Calculated properties

tetragonal ILaS4Sc2 (space group P4/mmm), neutral scandium vacancy, 32-atom cell, from the pure elements / SevenNet-l3i5 (machine-learned potential) / E_f 5.94 eV
monoclinic C3Nb2Ta (space group P2/m), tungsten replacing tantalum, 1 in 4 / SevenNet-l3i5 (machine-learned potential) / ΔE_sub 1.59 eV
rhombohedral Al2InO6Sc (space group R3), neutral indium vacancy, 40-atom cell / PBEsol / avg. 1NN radial relaxation around the defect (+ outward, − inward) 0.141 angstrom / maximum host-atom displacement Δr_max 0.431 angstrom
monoclinic MoNi2Pt2Ti (space group Cm), (010) surface plane, 5.5 Å film / LDA / work function 4.40 eV